DFT results

PBEsol run on Hf2CoNiSi2 [R3m], +1% uniaxial strain along [0001], other dimensions held finished: mean NN distance = 2.483 Å, smallest first-neighbour distance of nickel = 2.488 Å, distance from Ni to its farthest first-shell neighbor = 2.512 Å
r2SCAN+rVV10 run on trigonal ordered Al0.5Ga0.5N [#156], -2% (11-20) biaxial strain finished: E(ε) − E(0) = 11.43 meV/atom, average in-plane stress (tensile positive) = -8.460 GPa